Computed values

We ran r2SCAN shifted to the HSE06 gap on NaK$_{2}$H$_{2}$Cl (space group P4/mmm) and found that its optical absorption edge at 1 μm⁻¹ (direct transitions only) is 5.33 eV, its calculated offset of the absorption onset above the band gap is 1.92 eV, its optical absorption edge at 10 μm⁻¹ (direct transitions only) is 5.64 eV, its optical absorption coefficient for vertical transitions at a wavelength of 589 nm is 0.00 per μm and its photovoltaic efficiency limit of a 0.5 μm film from direct optical transitions is 0.0 %. We ran r²SCAN on Ti6Mn5Ga (space group Immm) and found that its average Bader volume of Ti is 11.1 Å3, its average Bader volume of Mn is 17.7 Å3 and its average Bader volume of Ga is 19.7 Å3. We ran r2SCAN shifted to the HSE06 gap on Cu$_{2}$K$_{3}$HP$_{4}$O$_{14}$ (space group P$\bar{1}$) and found that its refractive index at 589 nm for light polarized at 51° to b is 1.54, its refractive index at 38° from [001] at a wavelength of 589 nm is 1.58 and its index of refraction at 589 nm along a principal axis tilted 4° from a is 1.65. When TiPbLi$_{2}$Cl$_{8}$ (space group P$\bar{1}$) is calculated with r2SCAN+rVV10 shifted to the HSE06 gap, the n$_{∞}$ is 2.02, the electronic contribution to the dielectric constant is 4.07, the refractive index at 589 nm is 2.20, the long-wavelength birefringence is 0.209, the birefringence value (Δn) at λ = 589 nm is 0.428 and the optical absorption edge at 1 μm⁻¹ (direct transitions only) is 2.54 eV. When MnAsSe (space group Pmn2$_{1}$) is calculated with r²SCAN, the N(E$_{F}$) is 0.32 per eV per atom. We ran r²SCAN on Ga$_{2}$Y$_{2}$Te (space group R$\bar{3}$m) and found that its yttrium 4d occupation number per atom is 2.1, its occupied Y 4d band center relative to the Fermi level is -2.66 eV, its gallium 4s occupation number per atom is 1.0, its occupied Ga 4s band center relative to the Fermi level is -7.05 eV, its gallium 4p occupation number per atom is 2.4 and its occupied Ga 4p band center relative to the Fermi level is -2.90 eV. When TiRb$_{3}$Br$_{6}$ (space group P2$_{1}$/c) is calculated with HSE, the calculated min. direct gap is 2.78 eV. We ran r²SCAN on Y2Ni5Zn5 (space group Pmmm) and found that its average net Bader charge per Y atom is 1.69 e, its average net Bader charge per Ni atom is -0.53 e and its average net Bader charge per Zn atom is -0.14 e. When NpAuCsTe$_{3}$ (space group Cmcm) is calculated with HSE, the calculated min. direct gap is 1.30 eV. When ZnGa3Al4 (space group Imm2) is calculated with r²SCAN, the N(E$_{F}$) is 0.33 per eV per atom. When ZnCoO$_{5}$P (space group P$\bar{1}$) is calculated with r2SCAN+U, the maximum spin moment within an atomic sphere is 2.88 μB. When TiAl$_{4}$O$_{8}$ (space group C2/m) is calculated with r²SCAN, the average Bader volume of Al is 3.4 Å3, the average Bader volume of Ti is 6.7 Å3 and the average Bader volume of O is 14.0 Å3. When Ga$_{3}$Cu (space group P4/mmm) is calculated with r²SCAN, the unscreened Drude ħω_p is 9.91 eV, the lowest unscreened intraband plasma energy over electric-field directions is 8.18 eV, the lowest plasmon energy is 14.31 eV, the plasmonic FOM (−Re ε/Im ε) at 633 nm is 1.7, the α$_{s}$ (opaque sample) is 13 % and the visible light transmission (VLT) through a 10 nm film is 9 %. When CoCuAs (space group P4/nmm) is calculated with r²SCAN, the imaginary part of the dielectric constant due to interband transitions at 3 eV is 13 and the imaginary part of the dielectric constant due to interband transitions at 5 eV is 8.3. We ran r2SCAN+rVV10 on Ba$_{2}$RbCl$_{5}$ (space group Immm) and found that its minimum Ba–Cl interatomic distance is 2.92 Å and its minimum Rb–Cl interatomic distance is 3.72 Å. When CsK$_{2}$Fe$_{3}$P$_{4}$O$_{14}$Cl (space group P$\bar{1}$) is calculated with r2SCAN+U, the B/G ratio is 1.60, the longitudinal wave speed c$_{L}$ is 5.00 km s⁻¹, the transverse sound velocity is 2.92 km s⁻¹, the Debye sound velocity v$_{D}$ is 3.24 km s⁻¹, the Debye characteristic temperature is 391 K and the glass limit of κ$_{lat}$ is 0.99 W/mK. When CoTmSi (space group Pnma) is calculated with r²SCAN, the elastic tensor component C$_{44}$ is 93.3 GPa, the elastic tensor component C$_{55}$ is 67.8 GPa and the elastic tensor component C$_{66}$ is 85.3 GPa. When PaPt2Al (space group P63/mmc) is calculated with r²SCAN, the imaginary part of the dielectric constant due to interband transitions at 3 eV is 11 and the imaginary part of the dielectric constant due to interband transitions at 5 eV is 10. When Cr$_{3}$TlO$_{8}$ (space group C2/m) is calculated with r2SCAN+U shifted to the HSE06 gap, the refractive index at 41° from [001] at a wavelength of 589 nm is 2.29, the index of refraction at 589 nm along a principal axis tilted 46° from a is 2.35 and the refractive index at 589 nm for light polarized at 4° to b is 2.41. We ran r²SCAN on PtNdSi (space group I4$_{1}$md) (remark: 4f levels left out) and found that its calculated energy gap is 0.00 eV. When InPdBa (space group C2/m) is calculated with r²SCAN, the indium 5p occupation number per atom is 2.4 and the occupied In 5p band center relative to the Fermi level is -1.64 eV. We ran r²SCAN on Zn$_{3}$Pd$_{4}$Zr (space group R$\bar{3}$m) and found that its product of resistivity and electron mean free path along the least favourable axis is 14.1 ×10⁻¹⁶ Ω m². When Ba$_{7}$CrB$_{6}$O$_{18}$ (space group P$\bar{1}$) is calculated with HSE, the magnitude of the largest Cr magnetic moment within atomic spheres is 1.77 μB. When GaBa$_{5}$LiN$_{3}$F$_{5}$ (space group Pnma) is calculated with r²SCAN, the calculated energy gap is 1.74 eV. When C$_{22}$H$_{28}$I$_{2}$N$_{4}$O$_{2}$PtS$_{2}$ (space group P$\bar{1}$) is calculated with r2SCAN+rVV10, the carbon 2p occupation number per atom is 2.7, the occupied C 2p band center relative to the valence band maximum is -5.09 eV, the oxygen 2p occupation number per atom is 4.6, the occupied O 2p band center relative to the valence band maximum is -3.96 eV, the sulfur 3p occupation number per atom is 4.2 and the occupied S 3p band center relative to the valence band maximum is -2.84 eV. We ran r²SCAN on RhCuCaF$_{6}$ (space group P4$_{2}$nm) and found that its effective mass of electrons in the (001) plane is 2.7 mₑ and its c-axis electron effective mass is 13 mₑ. When La2InAl2 (space group P4/mbm) is calculated with r²SCAN, the reflectivity for light of wavelength 450 nm is 58 %, the reflectivity for light of wavelength 550 nm is 59 %, the reflectivity for light of wavelength 633 nm is 61 % and the reflectivity for light of wavelength 650 nm is 61 %. When CrV$_{3}$Hf$_{2}$ (space group R$\bar{3}$m) is calculated with r²SCAN, the spontaneous magnetization is 0.24 T and the Fermi-level spin polarization is -30 %. We ran r²SCAN on TiZnBi (space group I4/mmm) and found that its calculated band gap including spin-orbit coupling is 0.00 eV. We ran r2SCAN+rVV10 on Y$_{8}$SiTe$_{4}$S$_{3}$ (space group R$\bar{3}$m) and found that its product of resistivity and electron mean free path along the least favourable axis is 56.0 ×10⁻¹⁶ Ω m². When Ca2V2O7(O2) (space group C2/c) is calculated with HSE, the calculated energy gap is 4.10 eV. We ran r²SCAN on Rh$_{5}$Ho$_{8}$C$_{12}$ (space group C2/m) and found that its N(E$_{F}$) is 0.19 per eV per atom.